DFT results

r2SCAN on HSE06 geometries gives the complex formed by interstitial fluorine and molybdenum incorporated on the indium sublattice (F_i–Mo_In) in bixbyite indium(III) oxide (charge +1, spin 1/2, on the In site with 6 O at a mean 2.19 Å, about C1 symmetry, nucleus: In with 6 O at 2.16 to 2.25 Å, 3.42 Å from the atom with the most spin) a quadrupolar coupling constant C_Q of ¹¹⁵In of 161 MHz and a local spin population from Voronoi analysis of 0.007 electrons.